formula & case & method & remark & desorption energy of the etch product [eV] \\
\hline
chlorinated m-HfO$_2$($\bar{1}$11) with 9.2 Cl/nm² & reaction Hf(hfac)* + 3 Cl* → Hf vacancy + HfCl3(hfac)(g) at a top Hf atom (originally bonded to 4 O and 3 Cl), 1.31 nm² cell & ωB97M-V//r²SCAN+rVV10 & not checked against measurements; includes the strain of a crowded layer; may include a rearrangement of the surface & 2.34 \\